Calculated properties

crystal; case; theory; remark; ε(0/-1) − E_VBM (orthorhombic Hf0.5Zr0.5O2) [eV]; EC − ε(0/-1) for orthorhombic Hf0.5Zr0.5O2 [eV]; (0/-1) charge transition level above the VBM of amorphous SiO2 [eV]; separation between the amorphous SiO2 conduction-band edge and the 0/-1 trap level, EC − Et [eV]; ε(-1/-2) − E_VBM (orthorhombic Hf0.5Zr0.5O2) [eV]; EC − ε(-1/-2) for orthorhombic Hf0.5Zr0.5O2 [eV]
interstitial O near the interface of orthorhombic Hf0.5Zr0.5O2(100) on amorphous SiO2; 1.6 Å into the orthorhombic Hf0.5Zr0.5O2 from interface 2, bonded to 2 Hf + 1 O + 1 Zr at charge +2, bonded to 1 Hf + 2 Zr at charge -2; HSE; "one site in one model; a metastable level; includes a wider rearrangement of the stack; the defect moves or rebonds away from this site; this method missed its lab check"; 2.86; 2.70; 3.29; 4.18; 1.42; 4.15